Computed values

1. lone In atom on free-standing graphene with a divacancy edge-decorated by one H per rim atom (4 rim atoms): RPBE on r2SCAN+rVV10 geometries (remark: not checked against measurements) barrier to pass through the sheet from where it lands 3.25 eV
2. single gas-phase pair of neutral Cu and Se atoms, lowest electronic state found, classical scattering by the repulsive part of the potential, Cu striking Se at rest, by laboratory energy: scalar-relativistic r2SCAN (remark: not checked against measurements) nuclear stopping cross section (at 180 eV) 321 eV Å², nuclear stopping cross section (at 541 eV) 620 eV Å², nuclear stopping cross section (at 1805 eV) 1160 eV Å², nuclear stopping cross section (at 5414 eV) 1770 eV Å²